Computed values

crystal  symmetry  system  functional  remark  result
LaMnOSb  P4/nmm  -  DFT-r2SCAN  not the ground state; doubtful: it includes the strain energy of another functional's geometry  enthalpy of formation -1.97 eV/atom
GeSi11  C2  +1.5% shear strain between [100] and [010]  DFT-r2SCAN  -  computed band gap 0.70 eV
La2NbO8Ta  C2  -0.75% biaxial strain in the (100) plane  DFT-r2SCAN  -  atomic volume 13.7 A^3/atom
BaBiCeNaO6  F-43m  -  DFT-PBEsol  -  computed band gap 2.14 eV
fcc Hf  -  -  PBE+SOC  doubtful  Fermi velocity averaged over the Fermi surface 4.323 10⁵ m/s
TaRuCo2  P4/mmm  -  SevenNet-0 (machine-learned potential)  -  stiffness matrix element C44 78.50 GPa; Poisson's ratio νH in the Hill approximation 0.376; vL (polycrystal) 4.948 km s⁻¹; S-wave velocity of the polycrystalline material 2.205 km s⁻¹; ΘD (elastic) 314.6 K
BrCl3Rb4  Pmmm  -  DFT (LDA)  -  hole effective mass (harmonic mean over directions) 0.982 m_e
Al3AsPSb  Cm  -  DFT-PBEsol  doubtful  hole effective mass (harmonic mean over directions) 0.401 m_e